* the reaction MoOCl4* + H* → MoOCl3* + HCl* on Si-terminated tetragonal MoSi2(112) precovered with 7.3 H per nm², 1.24 nm² cell: rev-vdW-DF2 (remark: the surface itself rearranges; the layer rearranges into a higher form than its reference, and a lower one may exist; the barrier may be too low, as DFT didn't follow the whole path; DFT didn't follow the whole path; further bonds break past the saddle) Mo-Cl distance in the transition state (breaking bond) 3.31 Å, Cl-H distance in the transition state (forming bond) 1.34 Å, magnitude of the transition state's imaginary frequency (rigid slab) 62 cm-1, net Bader charge on the adsorbate in the transition state -1.37 e, zero-point correction to the forward barrier -0.03 eV
* the reaction MoO2Cl2* → MoO2Cl* + Cl* on Mo(321) precovered with 5.4 Al per nm², 1.11 nm² cell: rev-vdW-DF2 Mo-Cl distance in the transition state (breaking bond) 3.29 Å, magnitude of the transition state's imaginary frequency (rigid slab) 51 cm-1, net Bader charge on the adsorbate in the transition state -3.32 e, zero-point correction to the forward barrier -0.02 eV